Simulation summary

At the DFT-r2SCAN level, RuWNiCuAl₄ (Fmm2, no. 42) (remark: doubtful: the cell and its end members may not have kept one structure) shows a mixing energy relative to Ru₂NiCuAl₄ and W₂NiCuAl₄ in the Pmmm structure of 27.85 meV atom⁻¹.